Computed values

compound & symmetry & system & theory & remark & result \\
\hline
In1 N4 Sc2 Y1 & R$\bar{3}$m, no. 166 & -1.2% uniaxial strain parallel to [0001] & DFT (r2SCAN) & - & m$_h$* (harmonic average over directions) 0.560 m₀ \\
ordered Ga$_{0.25}$Al$_{0.75}$P$_{0.5}$As$_{0.5}$ & Pm, no. 6 & +2.4% uniaxial strain parallel to [001] & DFT (LDA) & - & m$_h$* (harmonic average over directions) 0.242 m₀ \\
ordered Sn$_{0.5}$Ge$_2$Si$_{0.5}$N$_4$ & Pm, no. 6 & -1.6% uniaxial strain parallel to [100] & DFT (PBEsol) & doubtful & m$_h$* (harmonic average over directions) 8.151 m₀ \\
HfZrS4 & - & sheet & DFT (r2SCAN) & - & m$_h$* (harmonic average over directions) 0.275 m₀ \\
ordered YTa$_{0.5}$Nb$_{0.5}$O$_4$ & P2, no. 3 & external pressure of 4 GPa & DFT (PBEsol) & - & m$_h$* (harmonic average over directions) 1.761 m₀ \\
ordered Ge$_{0.25}$Si$_{0.75}$O$_2$ & C2/m, no. 12 & (001) plane strained biaxially by +1.6% & DFT (PBEsol) & - & m$_h$* (harmonic average over directions) 1.289 m₀; mean in-plane stress (negative in compression) 8.210 GPa \\
ordered Si$_{0.5}$Sn$_{0.5}$ & P3m1, no. 156 & (0001) plane strained biaxially by -1% & DFT (PBEsol) & doubtful: the gap is so narrow that the bands may be inverted & m$_h$* (harmonic average over directions) 0.115 m₀ \\
CsLaZr2O6 & Amm2 & -2% uniaxial strain along [010] & DFT (PBE) & - & m$_h$* (harmonic average over directions) 1.450 m₀; ΔE vs. the undeformed cell 3.914 meV per atom; stress along the uniaxial loading direction (positive for tension) -4.207 GPa \\